{"formula": "Al1 N1 Ti2", "sg": "#194", "case": "cobalt replacing nitrogen (Co(N))", "xc": "DFT (r2SCAN)", "net Bader charge of cobalt [e]": -1.78, "local magnetic moment on Co [μ_B]": 0.26, "defect relaxation volume [Å^3]": 16.1, "d_min(Co-Ti) [Å]": 2.20}
{"formula": "pristine Mo(110)", "case": "O atom (in CO; bonded to C, and to Mo of the surface) of reacted CO2 (split into O (on Mo) and CO (on Mo)), surface coverage 0.89 nm⁻²", "xc": "r²SCAN+rVV10", "remark": "other products may be lower", "O–C bond length [Å]": 1.24, "O–Mo bond length to the surface [Å]": 2.26, "Δz above the uppermost heavy atom of the adsorbate-free surface [Å]": 2.2}